Task: estimate the HSE06 result for V_O + 1H defect complex in a-InGaZnO₄ (3 K/ps quench) (mean over 3 sites with 1 In + 1 Ga + 2 Zn around the site) (remark: a learned potential made the glass; not checked against measurements; the RPA puts such levels lower in energy; leaves out sites that trap nothing; some of its traps are shallow in r2SCAN, and may ionise in a larger cell).
Answer: (+/-) thermodynamic transition level below the conduction band edge -0.85 eV and energy of the conduction band minimum relative to the (+1/-1) transition level, after any downhill hop at each charge -0.90 eV

Q: What does HSE06 (relaxed in HSE06) give for the N_O defect in a-In-Zn-O (In/Zn = 1/1) (O site originally coordinated by four In atoms at 2.10, 2.14, 2.17 and 2.18 Å) (remark: a learned potential made the glass; not checked against measurements, and a related check on crystals missed; the RPA puts such levels lower in energy; one site in one model)?
A: The (+/-) thermodynamic transition level below the conduction band edge is 0.50 eV.

Task: estimate the DD-PBE0 result for O vacancy in amorphous In–Ga–Zn–O with a cation ratio In:Ga:Zn of 3:2:1 (independent structural model 7 with 174 atoms) (remark: a learned potential made the glass; not checked against measurements).
Answer: depth of the thermodynamic transition level ε(+2/0) below the CBM, using the most stable site for each charge 0.19 eV

Task: estimate the HSE06 (relaxed in HSE06) result for a substitutional chlorine impurity (Cl_O) in amorphous In-Ga-Zn-O of composition In:Ga:Zn = 2:1:1 (O site originally coordinated by four In atoms at 2.10, 2.17, 2.19 and 2.38 Å) (remark: a learned potential made the glass; not checked against measurements; one site in one model).
Answer: (+/-) thermodynamic transition level below the conduction band edge -0.11 eV

Task: estimate the HISS result for the F_O defect in a-Ga-Zn-O (Ga/Zn = 1/5) (O site originally coordinated by four Zn atoms at 1.82, 2.05, 2.12 and 2.18 Å) (remark: a learned potential made the glass; not checked against measurements; one site in one model).
Answer: (+/-) thermodynamic transition level below the conduction band edge 0.10 eV

Task: estimate the HSE06 result for interstitial O in a non-crystalline In-Ga-Zn mixed oxide (In:Ga:Zn = 3:1:1 by moles of metal) (site hosting a peroxide anion at net defect charge 0, cation–O distances 1.97 Å (Ga) and 2.19 Å (In) for one atom, 2.01 Å (Zn) and 2.20 Å (In) for the other) (remark: a learned potential made the glass; not checked against measurements, and a related check on crystals missed; the RPA puts such levels lower in energy; one site in one model).
Answer: (0/2-) thermodynamic transition level below the conduction band edge 0.38 eV

Task: estimate the HISS result for fluorine incorporated in place of oxygen in the amorphous Ga₂O₃ network (at the oxygen site whose three bonds to gallium measured 1.85, 1.85 and 1.96 Å before defect formation) (remark: a learned potential made the glass; not checked against measurements; one site in one model; the ion has left its site, so it's more like an interstitial near a neutral vacancy).
Answer: (+/-) thermodynamic transition level below the conduction band edge 0.42 eV

Q: What does r2SCAN give for H interstitial in an amorphous In-Ga mixed oxide (In:Ga = 1:1 by moles of metal) (independent structural model 1 with 180 atoms) (remark: a learned potential made the glass; not checked against measurements; the RPA puts such levels lower in energy)?
A: The (+1/-1) transition level below the conduction band minimum (most stable site for each charge state, hydride only for charge -1) is -1.14 eV and the depth of the thermodynamic transition level ε(+1/-1) below the CBM, using the most stable site for each charge is -0.90 eV.

Q: What does HSE06 give for the Cl_O defect in a-In-Ga-O (In/Ga = 3/1) (on a threefold-coordinated O site with Ga (1.81, 1.99 Å) and In (2.10 Å) neighbors in the pristine host) (remark: a learned potential made the glass; not checked against measurements; one site in one model; the ion has left its site, so it's more like an interstitial near a neutral vacancy)?
A: The (+/-) thermodynamic transition level below the conduction band edge is -0.48 eV.

Q: What does DD-PBE0 give for the N_O defect in a-In-Ga-O (In/Ga = 1/2) (O site, d(O–Ga) = 1.93, 1.95, 1.97 Å and d(O–In) = 2.15 Å in the defect-free cell) (remark: a learned potential made the glass; not checked against measurements, and a related check on crystals missed; one site in one model; may include the glass's own relaxation; includes a lasting rearrangement of the glass)?
A: The (+/-) thermodynamic transition level below the conduction band edge is 1.18 eV and the (+/-) thermodynamic transition level above the valence band edge is 2.82 eV.

Q: What does r2SCAN give for Cl on O's site in amorphous In-Ga-Zn oxide (In:Ga:Zn = 10:1:1) (at an O site originally bonded to Ga at 1.86 Å, In at 2.18 Å, In at 2.24 Å, In at 2.28 Å) (remark: a learned potential made the glass; not checked against measurements; one site in one model; the ion has left its site, so it's more like an interstitial near a neutral vacancy; includes a lasting rearrangement of the glass)?
A: The (+/-) thermodynamic transition level below the conduction band edge is -0.66 eV.

Task: estimate the HISS result for interstitial O in a non-crystalline In-Ga-Zn mixed oxide (In:Ga:Zn = 2:3:1 by moles of metal) (at a site where it relaxes in charge state 0 to a peroxide ion, with O–Ga bonds of 1.93 and 1.96 Å on one O and 2.00 and 2.07 Å on the other) (remark: a learned potential made the glass; not checked against measurements, and a related check on crystals missed; one site in one model; includes a lasting rearrangement of the glass).
Answer: (0/2-) thermodynamic transition level below the conduction band edge 1.30 eV and (0/2-) thermodynamic transition level above the valence band edge 2.34 eV

Task: estimate the HISS result for O interstitial in an amorphous Ga-Zn mixed oxide (Ga:Zn = 2:1 by moles of metal) (site whose q = 0 relaxed structure is a peroxide, cation distances 1.86 Å (Ga) and 1.92 Å (Ga) for one O, 2.04 Å (Ga) and 2.11 Å (Zn) for the other) (remark: a learned potential made the glass; not checked against measurements, and a related check on crystals missed; a single hole may be bound too weakly; one site in one model; a lower form of another sort isn't counted).
Answer: (0/-) thermodynamic transition level below the conduction band edge 1.73 eV, (-/2-) thermodynamic transition level below the conduction band edge 2.67 eV, (0/-) thermodynamic transition level above the valence band edge 1.97 eV and (-/2-) thermodynamic transition level above the valence band edge 1.03 eV

Task: estimate the r2SCAN result for a substitutional fluorine impurity (F_O) in amorphous In-Ga-Zn-O of composition In:Ga:Zn = 4:1:1 (O site, original bond lengths 1.98 Å (Ga) and 2.11, 2.23, 2.43 Å (In)) (remark: a learned potential made the glass; not checked against measurements; one site in one model; in a larger cell the conduction band may take its electrons; includes a lasting rearrangement of the glass).
Answer: (+/-) thermodynamic transition level below the conduction band edge -1.07 eV

Q: What does HSE06 give for Ni adsorbed on free-standing single-layer h-BN (remark: the conduction band edge is a weakly bound state; such values missed their lab check)?
A: The (+/0) thermodynamic transition level below the conduction band edge is 3.95 eV and the (0/-) thermodynamic transition level below the conduction band edge is 0.90 eV.

Q: What does r2SCAN give for an O₂ molecule at an interstitial site in amorphous InGaZnO with an In:Ga:Zn ratio of 3:1:2 (at a site beside a void where it rests at charge 0 as a triplet O2 molecule, with O bonded to In at 2.64 Å, and O bonded to In at 2.53 Å, In at 2.59 Å) (remark: a learned potential made the glass; not checked against measurements, and a related check on crystals missed; one site in one model)?
A: The (0/2-) thermodynamic transition level below the conduction band edge is 0.81 eV, the (0/-) thermodynamic transition level below the conduction band edge is 0.71 eV and the (-/2-) thermodynamic transition level below the conduction band edge is 0.92 eV.